DFT results

compound	space group	case	functional	result
Pt₂Ti₂Zn	P4/mbm, #127	-	r2SCAN	width of hyperbolic range 0.00 eV; mean interband ε2 from 800 to 2500 nm 44
ZrTi2Ni	Cmcm	-	r2SCAN	unscreened plasma energy of free electrons 2.99 eV; least unscreened plasma energy over polarisations 2.29 eV; lowest plasmon 15.62 eV; plasmonic quality −ε1/ε2 at 633 nm 0.03; sunlight absorbed by an opaque piece 41 %; daylight through a 10 nm film 20 %
Au₃Ca₂Sn	Pmm2, #25	119Sn nuclear gamma resonance (NGR) spectrum	r2SCAN	isomer shift against CaSnO3 or SnO2 (Sn) 1.93 mm/s; quadrupole splitting (Sn) -1.63 mm/s; field gradient Vzz (Sn) 19.4 ×10²¹ V/m²; field gradient's asymmetry (Sn) 0.26
Cr₂MnRu	P4mm, #99	99Ru nuclear gamma resonance (NGR) spectrum	r2SCAN	isomer shift against Ru metal (Ru) -0.09 mm/s; quadrupole coupling (Ru) -0.29 mm/s; field gradient Vzz (Ru) -3.77 ×10²¹ V/m²; field gradient's asymmetry (Ru) 0.00
O₆RuSb₂	P4₂/mnm, #136	-	r2SCAN	states at the Fermi level per eV per atom of its element (Ru 4d) 2.11; states at the Fermi level per eV per atom of its element (Sb 5s) 0.045; states at the Fermi level per eV per atom of its element (Sb 5p) 0.015; states at the Fermi level per eV per atom of its element (O 2p) 0.088
AgBa₄Bi₈	Pmm2, #25	-	r²SCAN+rVV10	field gradient Vzz (Ag) -2.25 ×10²¹ V/m²; field gradient's asymmetry (Ag) 0.69
AuIn₂Pd	P-3m1, #164	-	r2SCAN	colour CIELAB (L*) 85; colour CIELAB (a*) 0.00; colour CIELAB (b*) 8; colour CIELAB (C*) 8
Na3B6O10Cl	P212121	-	r2SCAN	calculated least direct gap 5.90 eV
MgZn3Se4	P-43m	-	r2SCAN	mean electron mass 0.16 m_e
NbMn2Ga5	I4/mmm	-	r2SCAN	site moments (Nb) -0.13 μB; site moments (Mn) 3.09 μB
C₁₂H₁₂BiI₃N₂	P-1, #2	-	r²SCAN+rVV10	energy above hull 170 meV/atom; cohesive energy 4.66 eV/atom; density 2.98 g/cm³; formation energy with spin-orbit coupling -0.084 eV/atom
BaCl₈Cs₄K₃	R-3m, #166	-	r²SCAN+rVV10	colour CIELAB (L*) 19; colour CIELAB (a*) -1; colour CIELAB (b*) -7; colour CIELAB (C*) 7